[band alignment in G0W0 (on r2SCAN's bands)] TlLaTe4 (space group P4/nbm), (001) surface, atoms: as cut: G₀W₀ ionisation potential (IP) = 3.87 eV, G0W0 electron affinity = 3.00 eV